Computed values

Formula & Case & Theory & Remark & X-ray absorption cross-section σ at O K-edge peak 1 of 2 [Mb] & Peak absorption cross section at the oxygen K edge (2nd peak out of 2) [Mb] \\
\hline
amorphous InGaZnO4 of low density (4.75 g/cm³) & O atom (neighbours Ga at 1.86 Å (which has 4 O), Ga at 1.95 Å (4 O), In at 2.05 Å (5 O)), defect-free, quenched sample 1, 1 eV broadening, energy scale calibrated to ZnO's measured peak & r2SCAN with a full core hole & not checked against measurements; a learned potential made the glass & 1.12 & 0.83 \\